Calculated properties

v2-sregTM predicts that a tetragonal MgSc₂Sn₂(100) slab (space group P4/mbm) (film 11.1 angstroms in thickness) has a workfunction of 3.4 eV.
DFT-r2SCAN predicts that a μ-W₆Fe₇(101̄1) slab (film 12.0 angstroms in thickness) (remark: doubtful) has a workfunction of 4.4 eV.
DFT (LDA) predicts that Pb_In (6-fold site) in a sheet of In₃Se₄ (1/12 substitution) has a workfunction of 5.2 eV.
DFT-r2SCAN predicts that a (100)-oriented slab of Ru₃CoAl₄ (≈8-Å-thick layer, film plane {110} in the underlying cubic frame, outermost Al exchanged for Si) has a workfunction of 4.8 eV.
DFT-HSE06 predicts that an orthorhombic TiMo(100) slab (space group Pmmn) (film 6.6 angstroms in thickness) has a workfunction of 4.7 eV.
HSE12s predicts that a trigonal Ba₂PdSn₆(101̄0) slab (space group P3̄m1) (film 11.9 angstroms in thickness) (remark: doubtful) has a workfunction of 3.0 eV.
DFT-PBEsol predicts that a hexagonal UCuGa(101̄0) slab (space group P6₃/mmc) (film 15.8 angstroms in thickness) has a workfunction of 4.6 eV.
DFT-PBEsol predicts that a tetragonal HfIn₂(001) slab (space group I4₁/amd) (film 6.7 angstroms in thickness) has a workfunction of 4.1 eV.
DFT-r2SCAN predicts that a (110)-oriented slab of Sc₂ZnGa (around 9 angstroms thick, outermost gallium swapped out for gold) has a workfunction of 3.8 eV.
DFT-PBEsol predicts that a tetragonal BaIn₂Ga₂(100) slab (space group I4/mmm) (film 4.7 angstroms in thickness) has a workfunction of 3.7 eV.
optB88-vdW predicts that a monoclinic Zr₂AlSi₂(010) slab (space group C2/c) (film 10.4 angstroms in thickness) has a workfunction of 3.7 eV.
DFT-HSE06 predicts that a monoclinic NiNbO₄(100) slab (space group C2/m) (film 11.4 angstroms in thickness) has a workfunction of 7.0 eV.